{"formula": "S2 Sr3 Te1", "sg": "#164", "xc": "r2SCAN+rVV10", "phonon free energy Fph(50 K) [meV/atom]": 25, "phonon free energy Fph(100 K) [meV/atom]": 20, "phonon free energy Fph(200 K) [meV/atom]": -2, "phonon free energy Fph(298 K) [meV/atom]": -36, "phonon free energy Fph(600 K) [meV/atom]": -183, "phonon free energy Fph(1000 K) [meV/atom]": -438}
{"formula": "orthorhombic HoCrO3", "xc": "r2SCAN+U", "phonon free energy Fph(50 K) [meV/atom]": 68, "phonon free energy Fph(100 K) [meV/atom]": 67, "phonon free energy Fph(200 K) [meV/atom]": 59, "phonon free energy Fph(298 K) [meV/atom]": 43, "phonon free energy Fph(600 K) [meV/atom]": -39, "phonon free energy Fph(1000 K) [meV/atom]": -204}
{"formula": "Co2B2O5", "sg": "P-1", "xc": "r2SCAN+U", "phonon free energy Fph(50 K) [meV/atom]": 98, "phonon free energy Fph(100 K) [meV/atom]": 97, "phonon free energy Fph(200 K) [meV/atom]": 91, "phonon free energy Fph(298 K) [meV/atom]": 78, "phonon free energy Fph(600 K) [meV/atom]": 8, "phonon free energy Fph(1000 K) [meV/atom]": -135}
{"formula": "Si64 Zn1", "sg": "#215", "xc": "r2SCAN meta-GGA", "phonon free energy Fph(50 K) [meV/atom]": 61, "phonon free energy Fph(100 K) [meV/atom]": 60, "phonon free energy Fph(200 K) [meV/atom]": 51, "phonon free energy Fph(298 K) [meV/atom]": 35, "phonon free energy Fph(600 K) [meV/atom]": -51, "phonon free energy Fph(1000 K) [meV/atom]": -222}
{"formula": "HgIn2S4 thiospinel", "xc": "r2SCAN meta-GGA", "phonon free energy Fph(50 K) [meV/atom]": 32, "phonon free energy Fph(100 K) [meV/atom]": 27, "phonon free energy Fph(200 K) [meV/atom]": 6, "phonon free energy Fph(298 K) [meV/atom]": -25, "phonon free energy Fph(600 K) [meV/atom]": -163, "phonon free energy Fph(1000 K) [meV/atom]": -405}
{"formula": "Co2 Si2 Zr1", "sg": "#139", "xc": "r2SCAN meta-GGA", "phonon free energy Fph(50 K) [meV/atom]": 52, "phonon free energy Fph(100 K) [meV/atom]": 51, "phonon free energy Fph(200 K) [meV/atom]": 41, "phonon free energy Fph(298 K) [meV/atom]": 23, "phonon free energy Fph(600 K) [meV/atom]": -73, "phonon free energy Fph(1000 K) [meV/atom]": -258}
{"formula": "Cr1 F6 In3", "sg": "#148", "xc": "r2SCAN+U", "phonon free energy Fph(50 K) [meV/atom]": 37, "phonon free energy Fph(100 K) [meV/atom]": 31, "phonon free energy Fph(200 K) [meV/atom]": 9, "phonon free energy Fph(298 K) [meV/atom]": -22, "phonon free energy Fph(600 K) [meV/atom]": -160, "phonon free energy Fph(1000 K) [meV/atom]": -402}
{"formula": "Ag1 Ba1 Bi1 S3", "sg": "#11", "xc": "r2SCAN+rVV10", "phonon free energy Fph(50 K) [meV/atom]": 24, "phonon free energy Fph(100 K) [meV/atom]": 18, "phonon free energy Fph(200 K) [meV/atom]": -7, "phonon free energy Fph(298 K) [meV/atom]": -44, "phonon free energy Fph(600 K) [meV/atom]": -199, "phonon free energy Fph(1000 K) [meV/atom]": -464}
{"formula": "Cu2Mg(PO4)2", "sg": "P1", "xc": "r2SCAN meta-GGA", "phonon free energy Fph(50 K) [meV/atom]": 88, "phonon free energy Fph(100 K) [meV/atom]": 87, "phonon free energy Fph(200 K) [meV/atom]": 80, "phonon free energy Fph(298 K) [meV/atom]": 67, "phonon free energy Fph(600 K) [meV/atom]": -6, "phonon free energy Fph(1000 K) [meV/atom]": -155}
{"formula": "Cs1 Mg1 Sb1", "sg": "#129", "xc": "r2SCAN+rVV10", "phonon free energy Fph(50 K) [meV/atom]": 21, "phonon free energy Fph(100 K) [meV/atom]": 13, "phonon free energy Fph(200 K) [meV/atom]": -15, "phonon free energy Fph(298 K) [meV/atom]": -55, "phonon free energy Fph(600 K) [meV/atom]": -222, "phonon free energy Fph(1000 K) [meV/atom]": -503}
{"formula": "Cr4 S8 Sn1", "sg": "#216", "xc": "r2SCAN meta-GGA", "phonon free energy Fph(50 K) [meV/atom]": 45, "phonon free energy Fph(100 K) [meV/atom]": 43, "phonon free energy Fph(200 K) [meV/atom]": 31, "phonon free energy Fph(298 K) [meV/atom]": 10, "phonon free energy Fph(600 K) [meV/atom]": -96, "phonon free energy Fph(1000 K) [meV/atom]": -296}
{"formula": "namansilite (NaMnSi2O6)", "xc": "r2SCAN+U", "phonon free energy Fph(50 K) [meV/atom]": 88, "phonon free energy Fph(100 K) [meV/atom]": 87, "phonon free energy Fph(200 K) [meV/atom]": 81, "phonon free energy Fph(298 K) [meV/atom]": 68, "phonon free energy Fph(600 K) [meV/atom]": -1, "phonon free energy Fph(1000 K) [meV/atom]": -146}
{"formula": "Ba1 O2 Zn1", "sg": "#62", "xc": "r2SCAN meta-GGA", "phonon free energy Fph(50 K) [meV/atom]": 45, "phonon free energy Fph(100 K) [meV/atom]": 42, "phonon free energy Fph(200 K) [meV/atom]": 26, "phonon free energy Fph(298 K) [meV/atom]": 2, "phonon free energy Fph(600 K) [meV/atom]": -114, "phonon free energy Fph(1000 K) [meV/atom]": -325}
{"formula": "Co1 Ge2 La1", "sg": "#63", "xc": "r2SCAN meta-GGA", "phonon free energy Fph(50 K) [meV/atom]": 27, "phonon free energy Fph(100 K) [meV/atom]": 23, "phonon free energy Fph(200 K) [meV/atom]": 2, "phonon free energy Fph(298 K) [meV/atom]": -30, "phonon free energy Fph(600 K) [meV/atom]": -171, "phonon free energy Fph(1000 K) [meV/atom]": -418}
{"formula": "Au2 Cd1 F8", "sg": "#124", "xc": "r2SCAN meta-GGA", "phonon free energy Fph(50 K) [meV/atom]": 49, "phonon free energy Fph(100 K) [meV/atom]": 45, "phonon free energy Fph(200 K) [meV/atom]": 30, "phonon free energy Fph(298 K) [meV/atom]": 5, "phonon free energy Fph(600 K) [meV/atom]": -111, "phonon free energy Fph(1000 K) [meV/atom]": -320}
{"formula": "Mg6FeO8", "sg": "Fm-3m", "xc": "r2SCAN+U", "phonon free energy Fph(50 K) [meV/atom]": 76, "phonon free energy Fph(100 K) [meV/atom]": 76, "phonon free energy Fph(200 K) [meV/atom]": 71, "phonon free energy Fph(298 K) [meV/atom]": 61, "phonon free energy Fph(600 K) [meV/atom]": -6, "phonon free energy Fph(1000 K) [meV/atom]": -149}
{"formula": "rock-salt TaC", "sg": "Fm-3m", "xc": "r2SCAN meta-GGA", "phonon free energy Fph(50 K) [meV/atom]": 69, "phonon free energy Fph(100 K) [meV/atom]": 67, "phonon free energy Fph(200 K) [meV/atom]": 55, "phonon free energy Fph(298 K) [meV/atom]": 37, "phonon free energy Fph(600 K) [meV/atom]": -54, "phonon free energy Fph(1000 K) [meV/atom]": -230}
{"formula": "Al2 Ga4 O9", "sg": "#165", "xc": "r2SCAN meta-GGA", "phonon free energy Fph(50 K) [meV/atom]": 79, "phonon free energy Fph(100 K) [meV/atom]": 78, "phonon free energy Fph(200 K) [meV/atom]": 73, "phonon free energy Fph(298 K) [meV/atom]": 61, "phonon free energy Fph(600 K) [meV/atom]": -7, "phonon free energy Fph(1000 K) [meV/atom]": -153}
{"formula": "Cu1 Ni3", "sg": "#221", "xc": "r2SCAN meta-GGA", "phonon free energy Fph(50 K) [meV/atom]": 38, "phonon free energy Fph(100 K) [meV/atom]": 36, "phonon free energy Fph(200 K) [meV/atom]": 22, "phonon free energy Fph(298 K) [meV/atom]": -1, "phonon free energy Fph(600 K) [meV/atom]": -116, "phonon free energy Fph(1000 K) [meV/atom]": -328}
{"formula": "Co1 Na6 Se4", "sg": "#186", "xc": "r2SCAN meta-GGA", "phonon free energy Fph(50 K) [meV/atom]": 25, "phonon free energy Fph(100 K) [meV/atom]": 20, "phonon free energy Fph(200 K) [meV/atom]": -3, "phonon free energy Fph(298 K) [meV/atom]": -37, "phonon free energy Fph(600 K) [meV/atom]": -184, "phonon free energy Fph(1000 K) [meV/atom]": -440}
{"formula": "Co3 La4 Mn1 O12", "sg": "#2", "xc": "r2SCAN+U", "phonon free energy Fph(50 K) [meV/atom]": 58, "phonon free energy Fph(100 K) [meV/atom]": 56, "phonon free energy Fph(200 K) [meV/atom]": 46, "phonon free energy Fph(298 K) [meV/atom]": 28, "phonon free energy Fph(600 K) [meV/atom]": -66, "phonon free energy Fph(1000 K) [meV/atom]": -247}
{"formula": "antiferroelectric PbZrO3", "xc": "r2SCAN meta-GGA", "phonon free energy Fph(50 K) [meV/atom]": 50, "phonon free energy Fph(100 K) [meV/atom]": 47, "phonon free energy Fph(200 K) [meV/atom]": 32, "phonon free energy Fph(298 K) [meV/atom]": 8, "phonon free energy Fph(600 K) [meV/atom]": -105, "phonon free energy Fph(1000 K) [meV/atom]": -311}
{"formula": "As1 Au1 Ca2", "sg": "#225", "xc": "r2SCAN meta-GGA", "phonon free energy Fph(50 K) [meV/atom]": 20, "phonon free energy Fph(100 K) [meV/atom]": 13, "phonon free energy Fph(200 K) [meV/atom]": -14, "phonon free energy Fph(298 K) [meV/atom]": -54, "phonon free energy Fph(600 K) [meV/atom]": -218, "phonon free energy Fph(1000 K) [meV/atom]": -497}
{"formula": "Na4Ga3Ge3O12Cl sodalite", "xc": "r2SCAN meta-GGA", "phonon free energy Fph(50 K) [meV/atom]": 66, "phonon free energy Fph(100 K) [meV/atom]": 64, "phonon free energy Fph(200 K) [meV/atom]": 53, "phonon free energy Fph(298 K) [meV/atom]": 34, "phonon free energy Fph(600 K) [meV/atom]": -60, "phonon free energy Fph(1000 K) [meV/atom]": -239}
{"formula": "Ba2ZnGeO", "sg": "P21/m", "xc": "r2SCAN+rVV10", "phonon free energy Fph(50 K) [meV/atom]": 25, "phonon free energy Fph(100 K) [meV/atom]": 19, "phonon free energy Fph(200 K) [meV/atom]": -5, "phonon free energy Fph(298 K) [meV/atom]": -41, "phonon free energy Fph(600 K) [meV/atom]": -195, "phonon free energy Fph(1000 K) [meV/atom]": -457}
{"formula": "Cu2 Ge3 O8", "sg": "#12", "xc": "r2SCAN meta-GGA", "phonon free energy Fph(50 K) [meV/atom]": 74, "phonon free energy Fph(100 K) [meV/atom]": 73, "phonon free energy Fph(200 K) [meV/atom]": 67, "phonon free energy Fph(298 K) [meV/atom]": 53, "phonon free energy Fph(600 K) [meV/atom]": -22, "phonon free energy Fph(1000 K) [meV/atom]": -177}